DFT results

Crystal & Space group & Functional & Remark & Result \\
\hline
orthorhombic BaZnCdO$_3$ (barium zinc cadmium oxide) & Imm2 & r²SCAN & - & highest zone-centre vibration of the computed cell 550.7 cm⁻¹; energy of mixing from BaZn2O3 and BaCd2O3 in the Immm structure 24.89 meV/atom \\
tetragonal NbPt$_4$ intermetallic & I4/m & PET-OMAD-S (machine-learned potential) & - & highest zone-centre vibration of the computed cell 201.8 cm⁻¹ \\
monoclinic LiTeO$_3$F & C2/m & r2SCAN+D3(BJ) & - & highest zone-centre vibration of the computed cell 893.0 cm⁻¹ \\
orthorhombic SnPb$_3$S$_3$Se & Pmmm & WC & - & highest zone-centre vibration of the computed cell 203.6 cm⁻¹ \\
orthorhombic MgCdZnTe$_3$ (magnesium cadmium zinc telluride) & Imm2 & PBEsol & - & highest zone-centre vibration of the computed cell 273.8 cm⁻¹ \\
monoclinic Lu$_2$SbTe & C2/m & PET-OMAD-S (machine-learned potential) & doubtful: it relaxed to a cell whose proportions differ from the given one's by over 8% & highest zone-centre vibration of the computed cell 141.4 cm⁻¹ \\
orthorhombic GeCl$_2$ & Pnma & LDA & - & highest zone-centre vibration of the computed cell 451.3 cm⁻¹ \\
orthorhombic CsKAgAs (cesium potassium silver arsenide) & Ama2 & r²SCAN & - & highest zone-centre vibration of the computed cell 216.6 cm⁻¹; energy of mixing from Cs2AgAs and K2AgAs in the Cmcm structure 25.65 meV/atom \\